Q: What does r²SCAN with semicore states give for an In atom (bonded to 5 O at 2.12 to 2.19 Å) in melt-quenched amorphous InGaZnO4 (quench rate 270 K/ps) (defect-free, quenched sample 1) (remark: such values missed their lab check, which had only other elements; a learned potential made the glass; the sign means little, as η is near 1)?
A: The ¹¹⁵In C_Q is -178 MHz.